Computed values

Q: What does PBEsol give for SrCu₂O₃ [#65] (at 4.5 GPa)?
A: The D(E) averaged from about 0.2 eV below to about 0.2 eV above E_F is 0.304 states/eV per atom.

Task: estimate the HSE06@PBE result for CaZn3O4 [Amm2].
Answer: calculated smallest direct gap 2.893 eV

Task: estimate the PET-OMat-S (machine-learned potential) result for Ni₄HgGe [#187].
Answer: Hill-averaged shear modulus G_H 20.22 GPa, Hill-averaged Young's modulus 58.18 GPa, elastic constant C11 213.8 GPa, elastic constant C12 193.3 GPa, elastic constant C13 82.27 GPa and elastic constant C33 284.2 GPa

Task: estimate the PBEsol result for PbGa2ZrO6 [R32].
Answer: hole effective mass (harmonic mean over directions) 1.431 m₀

Task: estimate the PET-MAD-S 1.6 (machine-learned potential) result for 15R-SiC [R3m] (+0.75% shear strain between [0001] and [11-20]).
Answer: strain energy 0.241 meV/atom and shear stress σ_s 1.050 GPa

Q: What does PBEsol give for LaY₂ScO₆ [#156]?
A: The volume is 13.3 Å^3/atom.

Q: What does PBEsol give for Fe₃Co [#123]?
A: The volume is 11.0 Å^3/atom.

Q: What does PBEsol give for Mg₂Cd₄Se₃Te₃ [#156] (-0.8% [11-20] uniaxial strain)?
A: The volume is 30.4 Å^3/atom.

Task: estimate the rSCAN result for SnSi₃ [#156].
Answer: volume 23.5 Å^3/atom

Task: estimate the PBEsol result for HfZr₃Se₈ [#121].
Answer: calculated electronic band gap 0.51 eV

Task: estimate the SevenNet-l3i5 (machine-learned potential) result for Sr₂ZrSnO₆ [#25] (remark: without LO-TO splitting).
Answer: ω_max(Γ) 742 cm^-1

Q: What does PBEsol give for LiAsF₆ [#148] (under +3.38% shear between [11-20] and [1-100])?
A: The calculated electronic band gap is 5.01 eV.

Task: estimate the MACE-MPA-0 (machine-learned potential) result for LiHgAs₃O₆ [#146].
Answer: bulk modulus B 23 GPa

Q: What does AM05 give for PtGe₂ [#139] (remark: doubtful: it includes the strain energy of another functional's geometry)?
A: The formation energy is 0.00 eV atom⁻¹.

Task: estimate the PET-OMAD-S (machine-learned potential) result for B2NP [R3m] (-0.75% biaxial strain in the (0001) plane) (remark: without LO-TO splitting).
Answer: ω_max(Γ) 997 cm^-1

Task: estimate the PET-MAD-S 1.6 (machine-learned potential) result for KLaAl2Ge2 [Pmm2] (remark: without LO-TO splitting).
Answer: ω_max(Γ) 382 cm^-1